AuCoS₂ (R-3m) by DFT-HSE06 (remark: doubtful: it includes the strain energy of another functional's geometry) -> energy of formation -0.45 eV per atom
Sr₂Au₂InGa₅ (C2) by BLYP -> energy of formation -0.54 eV per atom
ZrMnPt₂ (Pmmm) by DFT-r2SCAN (remark: not the ground state) -> energy of formation -0.82 eV per atom
Ti2Pd3Au4 (C2/m) by DFT-HSE06 -> energy of formation -0.51 eV per atom